Computed values

Formula & Space group & Case & Functional & Calculated VBM–CBM gap [eV] \\
\hline
In$_{2}$Te & Cmcm & under 1 GPa & PBEsol & 0.00 \\
HfCrRuAl & F-43m & under biaxial strain of +2.4% in the (111) plane & WC & 0.00 \\